{"compound": "Sc4AlInN6", "space_group": "C2/m", "method": "PW91", "remark": "doubtful: it includes the strain energy of another functional's geometry", "alloy formation enthalpy from the Immm parent compounds Sc2InN3 and Sc2AlN3 [meV/atom]": 9.354}